211 MAX phase Ta₂AlC, iridium incorporated on the tantalum sublattice (Ir_Ta), sublattice concentration 1/16 | r2SCAN | density of electronic states g(E) within roughly 0.4 eV on either side of the Fermi level: 0.339 states/eV per atom
ScAg₂Sb (P4/mmm), niobium incorporated on the scandium sublattice (Nb_Sc), sublattice concentration 1/8 | PBEsol | density of electronic states g(E) within roughly 0.4 eV on either side of the Fermi level: 0.363 states/eV per atom
PtTe (R-3m) | optB88-vdW | density of electronic states g(E) within roughly 0.4 eV on either side of the Fermi level: 0.458 states/eV per atom
Nb₆FeRh (Pm-3), neutral antisite iron on the rhodium sublattice (Fe_Rh), supercell of 32 atoms | r2SCAN | density of electronic states g(E) within roughly 0.4 eV on either side of the Fermi level: 0.757 states/eV per atom
Fe₂Pd₇ (Fmmm), neutral hydrogen interstitial (Hᵢ), supercell of 27 atoms | PBEsol | density of electronic states g(E) within roughly 0.4 eV on either side of the Fermi level: 0.814 states/eV per atom | DOS spin polarization near EF: -41.06 % | M_tot per cell: 25.97 Bohr magnetons | highest spin magnetic moment among all atomic sites: 3.241 Bohr magnetons
ordered Hf₀.₅Ti₁.₅AlC (P3m1), niobium incorporated on the titanium sublattice (Nb_Ti) (site 3 of 3), sublattice concentration 1/12 | HSE06 | density of electronic states g(E) within roughly 0.4 eV on either side of the Fermi level: 0.263 states/eV per atom
Ti₂TaB₆ (P-31m) | r2SCAN | density of electronic states g(E) within roughly 0.4 eV on either side of the Fermi level: 0.214 states/eV per atom
Pd7BiAs2 (Fmmm), neutral Pd vacancy (12-fold site), 30-atom cell | PBEsol | density of electronic states g(E) within roughly 0.4 eV on either side of the Fermi level: 0.509 states/eV per atom
BaPdZnAl (R3m), neutral antisite zinc on the aluminum sublattice (Zn_Al), supercell of 32 atoms | MS1 | density of electronic states g(E) within roughly 0.4 eV on either side of the Fermi level: 0.654 states/eV per atom
La₆NbO₁₂ (R-3), calcium incorporated on the lanthanum sublattice (Ca_La), sublattice concentration 1/12 | PBEsol (remark: doubtful: the average over energy may be far from the value at the Fermi level itself, and can even change the other way) | density of electronic states g(E) within roughly 0.4 eV on either side of the Fermi level: 0.857 states/eV per atom
Mg₂Sc₆CO (Fm-3m) | HSE06 | density of electronic states g(E) within roughly 0.4 eV on either side of the Fermi level: 0.550 states/eV per atom
Li₂ScMnSe₄ (P2/m), arsenic incorporated on the selenium sublattice (As_Se) (next to 3 Li, 2 Mn and 1 Sc), sublattice concentration 1/16 | r2SCAN | density of electronic states g(E) within roughly 0.4 eV on either side of the Fermi level: 0.203 states/eV per atom | DOS spin polarization near EF: 85.54 % | M_tot per cell: 15 Bohr magnetons | highest spin magnetic moment among all atomic sites: 4.043 Bohr magnetons